Calculated properties

We ran harmonic transition-state theory on r²SCAN+rVV10//rev-vdW-DF2 on the reaction HMe-amd* → Me-amd* + H* on Ni-terminated δ-Ni2Si(100) (axes b < a < c) (HMe-amd: N,N'-dimethylacetamidine, Me-amd: N,N'-dimethylacetamidinate) (remark: the same calculation in rev-vdW-DF2 missed its lab check on barriers) and found that its log10 kf(200 °C) in s⁻¹ is 5.4, its log10 kf(300 °C) in s⁻¹ is 6.8, its log10 kf(400 °C) in s⁻¹ is 7.8, its log10 kb (s⁻¹ per site, unit coverages) at 300 °C is 5.7 and its log10 of the reaction probability per incident gas molecule at 300 °C is 0.0.
We ran r²SCAN+rVV10 on AlMe2Cl adsorbed on α-cristobalite SiO2(101) with 2.4 OSiMe3 and 2.4 OH per nm² (coverage 0.61 per nm², intact) (remark: not checked against measurements; distant slab atoms move, so it may depend on the cell's size; one of several forms of this termination; counts from the monomer, though the vapour can be largely dimers) and found that its electronic adsorption energy ΔE_ads, exothermic negative is -1.22 eV.
When one Ni atom on free-standing monolayer 1H-WSe2 with O in place of one Se of the upper face is calculated with RPBE on r²SCAN+rVV10 geometries (remark: the same calculation in r2SCAN+rVV10 missed its lab check; a site away from the opening is lower), the binding energy at the most stable site, relative to the free atom (positive = bound) is 2.02 eV and the energy at the most stable site relative to an adatom on the pristine sheet is -0.01 eV.
We ran HSE06 + Boltzmann transport with a constant mean free path on LuAgPb (space group P-62m) (r2SCAN structure) (remark: not checked against measurements) and found that its orbital MR (B ⊥ I, Bλ = 100 T nm, three-axis average) is 2.6 %, its orbital MR (B ⊥ I, Bλ = 1000 T nm, three-axis average) is 100 %, its orbital Δρ∥/ρ0 averaged over three axes at Bℓ = 100 T·nm is 0.71 % and its orbital Δρ∥/ρ0 averaged over three axes at Bℓ = 1000 T·nm is 15 %.
We ran rev-vdW-DF2//r²SCAN+rVV10 on MgCp2 adsorbed on bare α-Al2O3(0001) (coverage 0.73 per nm², intact) (remark: not checked against measurements; partly dissociated, with a bond stretched by over 18%) and found that its electronic adsorption energy ΔE_ads, exothermic negative is -3.32 eV.
We ran PBEsol (partly with r²SCAN force constants) + T-matrix and Boltzmann transport on substitutional germanium in diamond (C) (neutral) (remark: the same calculation in r2SCAN missed its lab check) and found that its κ_lat(300 K) at a defect concentration of 1×10¹⁷ cm⁻³ is 2290 W/mK, its lattice thermal conductivity at 300 K for a defect concentration of 1 × 10¹⁸ cm⁻³ is 2130 W/mK, its 300 K lattice thermal conductivity at a defect density of 1E19 cm-3 is 1510 W/mK and its kph (300 K, defect conc. 1e20 cm⁻³) is 585 W/mK.
When a cyclo[CH(SiH2)CHCHCHCH] adsorbate on tetragonal MoSi2(112) with Si termination is calculated with RPBE//rev-vdW-DF2 (remark: the same calculation in rev-vdW-DF2 missed its lab check; the surface itself rearranges; some starts fell apart, so it may be short-lived), the E_form (ref. SiH4(g), CH4(g), H2(g)) is 6.09 eV.
When atomic argon (one atom) on a pristine freestanding monolayer h-BN nanosheet is calculated with HSE06-D3(BJ) on r²SCAN+rVV10 geometries (remark: r2SCAN+rVV10 missed its lab check on the few such cases measured), the physisorption energy (negative if bound) is -0.093 eV.
When the gas-phase dissociation Nb(NtBu)Br3⁻ → Nb(NtBu)Br2⁻ + Br is calculated with ωB97M-V//ωB97X-D3(BJ) (remark: not checked against measurements), the energy of dissociation at 0 K is 3.91 eV.
We ran HSE06 on r²SCAN geometries on an O atom (bonded to 2 Ga and 2 Zn; 2.44 Å from the defect) at interstitial H (charge -1; as H on metal; nearest metals Zn at 1.7 Å, Ga at 1.8 Å, Zn at 2.7 Å, Ga at 2.9 Å and Zn at 3.0 Å) in glassy InGaZnO4 (remark: such values missed their lab check; a learned potential made the glass; usually not the lowest form at this charge; the sign means little, as η is near 1) and found that its ¹⁷O quadrupole coupling constant (C_Q) is -2.88 MHz.
We ran PBEsol on the band of the bend of OH bonded to three Mg (the higher in wavenumber of 2 such; 4 modes per cell) at the reacting site after the step O-H* + HfCl4 → O-HfCl3* + HCl on hydroxylated MgO(111), with 13.1 bridging OH per nm² (0.9 nm² cell) (remark: not checked against measurements; the product may have lower forms) and found that its infrared band strength per cell for out-of-plane polarisation is 24 km/mol.
When gaseous TaOI (name: iodooxotantalum) is calculated with binary-encounter-Bethe (BEB) theory on Hartree-Fock orbitals with an ωB97M-V threshold (remark: not checked against measurements; Hartree-Fock's electronic state may differ from DFT's; a ground state's spin is unsure), the total electron-impact ionization cross section at the peak is 11.1 Å² and the position of the maximum in the electron ionisation cross-section is 63 eV.